DFT results

formula, case, functional, remark, "vacuum level offset between the modified and unmodified surfaces (modified minus unmodified), referenced to the bulk-like region of the slab [eV]"
"GaN(10-10):F,H (one F per top Ga, one H per top N) with 4.1 N nm⁻² each swapped for 3 F", 0.99 nm² surface cell, r2SCAN+rVV10, -, 1.27
"diamond(111), with one H on each top C atom, after replacing 1.1 H per nm² by Cl", 0.88 nm² cell, HSE06//r2SCAN+rVV10, r2SCAN+rVV10 missed its lab check on level shifts, 0.48
"initially bare Ge(100), with buckled dimers (p(2×2)), after adsorbing 7.8 I per nm²", 1.28 nm² cell, RPBE//r2SCAN+rVV10, "a rebuilt layer, which a real surface needn't reach; r2SCAN+rVV10 missed its lab check on level shifts", 0.90
"reconstructed hydroxylated tetragonal SrTiO3(001) with SrO termination, μ2-OH bridging two Sr plus lattice OH, after adsorption of 0.8 HCl/nm²", 1.21 nm² surface cell, RPBE//r2SCAN+rVV10, "a rebuilt layer, which a real surface needn't reach", 0.52